PtIr<sub>3</sub>Sr<sub>2</sub>Sb<sub>4</sub> [P-4m2, No. 115] / r²SCAN / interband imaginary permittivity ε″ at 0.5 eV: 42 / interband imaginary permittivity ε″ at 0.75 eV: 49 / interband imaginary permittivity ε″ at 1 eV: 26 / interband imaginary permittivity ε″ at 1.25 eV: 25 / interband imaginary permittivity ε″ at 1.5 eV: 19 / interband imaginary permittivity ε″ at 2 eV: 8.9
HfY<sub>3</sub>P<sub>4</sub> [Cmmm, No. 65] / r²SCAN / mean Y Bader volume: 14.7 Å³ / mean Hf Bader volume: 14.0 Å³ / mean P Bader volume: 28.2 Å³
K3PuP2S8 [P21/c] / r2SCAN+rVV10 shifted to the HSE06 gap / refractive index at 589 nm for light polarized along b: 2.05 / n (E ∥ c, λ = 589 nm): 2.07 / refractive index n<sub>a</sub> at 589 nm: 2.12
AlNi<sub>2</sub>La<sub>2</sub> [Cmmm, No. 65] / r²SCAN / La 5d PDOS at E<sub>F</sub> (states/eV/La atom): 0.68 / La 4f PDOS at E<sub>F</sub> (states/eV/La atom): 0.084 / Ni 3d PDOS at E<sub>F</sub> (states/eV/Ni atom): 0.34 / Al 3p PDOS at E<sub>F</sub> (states/eV/Al atom): 0.48
Bi<sub>2</sub>ZrBa [R-3m, No. 166] / r2SCAN+rVV10 / number of 6p electrons per bismuth atom in filled states: 4.1 / occupied Bi 6p band center relative to the Fermi level: -2.16 eV
Li4CoIrO6 [C2] / r2SCAN+U / d<sub>NN</sub>(Co–O): 1.93 Å / d<sub>NN</sub>(Ir–O): 1.93 Å / d<sub>NN</sub>(Li–O): 2.00 Å
RhMnRbCl<sub>6</sub> [P312, No. 149] / r2SCAN+U+rVV10 / effective mass of conduction electrons within the a–b plane: 9.9 m0 / electron m* (∥ c): 7.9 m0
CsRhHF<sub>6</sub> [P-1, No. 2] / r2SCAN shifted to the HSE06 gap / n(589 nm) at 33° from the b axis: 1.52 / RI at 589 nm (vibration direction 43° from a): 1.67 / n(589 nm) at 51° from c: 1.70
ordered AuIn<sub>0.75</sub>Ga<sub>0.25</sub> [P2/c, No. 13] / r²SCAN / zz component of the Ga electric-field-gradient tensor in its principal axis system: 2.09 ×10²¹ V/m² / gallium electric field gradient (EFG) asymmetry parameter: 0.40 / magnitude of the Ga quadrupole coupling constant: 8.63 MHz / maximum gallium nuclear quadrupole resonance (NQR) frequency: 4.43 MHz
GaBa<sub>2</sub>LiSe<sub>4</sub> [P2<sub>1</sub>/m, No. 11] / r2SCAN + SOC / spin splitting ΔE<sub>VB</sub>: 0.00 meV / VB spin-splitting coefficient α: 0.00 eV Å / spin-orbit-induced spin splitting in the conduction band: 0.00 meV / linear spin-splitting coefficient of the conduction band: 0.00 eV Å
Mg<sub>2</sub>CaSb<sub>2</sub> [P-3m1, No. 164] / r2SCAN+rVV10 / mean Ca Bader volume: 15.3 Å³ / mean Mg Bader volume: 7.5 Å³ / mean Sb Bader volume: 55.2 Å³
Ag3NbTe4 [P-43m] / r2SCAN+rVV10 / elastic modulus c<sub>11</sub>: 45.2 GPa / elastic modulus c<sub>12</sub>: 12.4 GPa / elastic modulus c<sub>44</sub>: 8.6 GPa
monoclinic K2Pd2PaS4 [No. 12] / r²SCAN / d<sub>NN</sub>(Pd–S): 2.39 Å / d<sub>NN</sub>(Pa–S): 2.66 Å / d<sub>NN</sub>(K–S): 3.23 Å
In<sub>4</sub>LaCa<sub>2</sub>Ba [R-3m, No. 166] / r²SCAN / perceptual lightness L*: 84 / CIELAB a*: -1 / b* (CIELAB color): 0.00 / CIELAB chroma C*: 1
TaGaO<sub>4</sub> [Pnc2, No. 30] / r²SCAN / mean Ga Bader volume: 7.1 Å³ / mean Ta Bader volume: 9.0 Å³ / mean O Bader volume: 11.9 Å³
Sn<sub>2</sub>Pd<sub>4</sub>MgLi [R-3m, No. 166] / r²SCAN / mean Li Bader volume: 3.4 Å³ / mean Mg Bader volume: 5.4 Å³ / mean Pd Bader volume: 20.9 Å³ / mean Sn Bader volume: 18.6 Å³
ReSc<sub>2</sub>Si<sub>2</sub> [P4/mbm, No. 127] / r²SCAN / magnitude of the Re quadrupole coupling constant: 1590 MHz / maximum rhenium nuclear quadrupole resonance (NQR) frequency: 477 MHz / zz component of the Si electric-field-gradient tensor in its principal axis system: 1.63 ×10²¹ V/m² / silicon electric field gradient (EFG) asymmetry parameter: 0.84
Pu2PCl2 [R-3m] / r2SCAN+rVV10 / density of states at the Fermi energy including spin-orbit interaction: 0.67 per eV per atom
FeBaTeO<sub>6</sub> [P312, No. 149] / r2SCAN+U / hole effective density of states (Nv) at 300 K: 1.7e+20 per cm³ / valence-band separation E<sub>v1</sub> − E<sub>v2</sub> within the VBM spin channel: 0.96 eV / magnitude of the VBM offset between spin channels: 0.93 eV
Ta<sub>3</sub>Zr<sub>3</sub>N [Fd-3m, No. 227] / r²SCAN / interband imaginary permittivity ε″ at 0.5 eV: 126 / interband imaginary permittivity ε″ at 0.75 eV: 66 / interband imaginary permittivity ε″ at 1 eV: 45 / interband imaginary permittivity ε″ at 1.25 eV: 38 / interband imaginary permittivity ε″ at 1.5 eV: 24 / interband imaginary permittivity ε″ at 2 eV: 20
Ca2FePt3Ge4 [P-4m2] / r²SCAN / DOS at E<sub>F</sub>: 0.40 per eV per atom
Zn<sub>3</sub>Rh<sub>2</sub>Hf<sub>3</sub> [P-62m, No. 189] / r²SCAN / Hf 5d PDOS at E<sub>F</sub> (states/eV/Hf atom): 0.75 / Rh 4d PDOS at E<sub>F</sub> (states/eV/Rh atom): 0.25 / Zn 3d PDOS at E<sub>F</sub> (states/eV/Zn atom): 0.010
Au<sub>2</sub>CuMg [Fm-3m, No. 225], recoil-free γ-ray resonance absorption by gold-197 / r²SCAN / ΔE<sub>Q</sub>(Au): 0.00 mm/s
PdAgTe<sub>3</sub> [P-1, No. 2] / r2SCAN+rVV10 / maximum ρλ over the transport axes: 65.4 ×10⁻¹⁶ Ω m²